DD-RSH-CAM predicts that Mg5SSe4 (No. 71) (P = 6 GPa) has a calculated Eg of 3.23 eV.